Calculated properties

[RPBE] lateral Pd transport along the coincidence interface of the (111) face of Cu with the Si-terminated (111) face of 3C-SiC, 13:9 supercell match, relative rotation 13.9°, with the strain (-1.4% and -1.4%) applied to SiC (remark: the same calculation in r2SCAN missed its lab check; an idealized interface): relative energy of substitutional Pd, referenced to the most stable Pd state there = 0.00 eV, E(Pd_Cu + V_Cu pair) − E(most stable Pd state there) = 0.88 eV
[r2SCAN] palladium diffusing through bulk rhodium (remark: this method missed its lab check): relative energy of substitutional Pd, referenced to the most stable Pd state there = 0.00 eV, E(Pd_Rh + V_Rh pair) − E(most stable Pd state there) = 1.71 eV